B3LYP-D4/C-PCM with no outer waters gives the aqueous [Ni(C3H4N2)(OH)(H2O)4]⁺ ion (octahedral, triplet, ligand bound by 1 ring N, protonated at ring N; ligand, in any protonation state: imidazole) a bond distance d(O–H) for the H with the most positive atomic charge of 0.971 Å, a zero-point energy (ZPE) of 483.3 kJ mol⁻¹ and a coordination number of Ni of 6. B3LYP-D4/C-PCM with no outer waters gives aqueous [Au(C2O4)(H2O)]⁻ (linear, singlet, ligand bound by 1 carboxyl O; ligand, in any protonation state: oxalate) a bond distance d(O–H) for the H with the most positive atomic charge of 0.974 Å, a zero-point energy (ZPE) of 131.5 kJ mol⁻¹ and a coordination number of Au of 2. B3LYP-D4/C-PCM with no outer waters gives the aqueous [Al(C5H7O2)(OH)(H2O)3]⁺ ion (octahedral, singlet, ligand bound by 2 carbonyl O; ligand, in any protonation state: acetylacetonate) a bond distance d(O–H) for the H with the most positive atomic charge of 0.972 Å, a zero-point energy (ZPE) of 530.0 kJ mol⁻¹ and a coordination number of Al of 6. B3LYP-D4/C-PCM with no outer waters predicts that the [As(C2H4NO2)(OH)2] species in an aqueous medium (seesaw, singlet, ligand bound by 1 amine N and 1 carboxyl O; ligand, in any protonation state: glycinate) has a bond distance d(O–H) for the H with the most positive atomic charge of 0.972 Å, a zero-point energy (ZPE) of 256.4 kJ mol⁻¹ and a coordination number of As of 4.